LiIn [Pm-3m], neutral Li-on-In antisite, 32-atom cell, In-rich; SevenNet-l3i5 (machine-learned potential); E_form: 0.6 eV